Simulation summary

Sn2ZnS2Se in P3m1 / HSE06 / computed band gap E_g: 1.9 eV
YAl2BN4 in Cm, at 6 GPa / revPBE / computed band gap E_g: 1.9 eV
ScVMo2 in P2/m, monoclinic, under biaxial strain of +3% in the (010) plane, other dimensions fixed / PBEsol (remark: without LO-TO splitting) / highest Γ-point phonon frequency: 273 cm⁻¹
MgO (magnesium oxide) in Fm-3m, cubic, -1.5% equibiaxial strain in (111) / LDA / static dielectric constant: 9; vs measured: unstrained MgO (Fm-3m): static permittivity = 9.8 (at 10 GHz)
Sc2SbFeO6 in Cm / PET-OMat-S (machine-learned potential) / lowest zone-centre optic mode frequency (negative when imaginary): 65.11 cm⁻¹
InBr (indium(I) bromide) in Cmcm, orthorhombic, at the lattice parameters of InI / r2SCAN / avg. NN distance r_NN: 2.933 angstrom / average distance from the Br site to its 5 nearest neighbors: 3.351 angstrom
zinc-blende Si0.5Ge0.5, -1.5% equibiaxial strain in (001) / PBEsol / strain energy: 4.726 meV/atom / average in-plane stress (σ_xx + σ_yy)/2 (tensile > 0): -2.367 GPa
Zn4S3Te in P3m1 / AM05 (remark: doubtful: it includes the strain energy of another functional's geometry) / formation energy per atom: -0.6 eV/atom
NbTa2O6 in P-3m1, -1.2% biaxial strain in the (0001) plane / PBE / lowest zone-centre optic mode frequency (negative when imaginary): -268.0 cm⁻¹
ordered In0.25Ga0.5Al0.25As in P-4m2, tetragonal, -3.6% uniaxial strain parallel to [100] / PW91 / volume per atom: 25 Å^3/atom
CrMoN2 in P-3m1 / PBEsol / crystal density: 8.246 g/cm³ / avg. NN distance r_NN: 2.053 angstrom / cell length a: 2.765 angstrom / lattice parameter c: 5.353 angstrom / average distance from the Cr site to its 6 nearest neighbors: 2.022 angstrom
Ba2TiSnO6 in P4/mmm, tetragonal / RPBE / electron band mass: 0.68 mₑ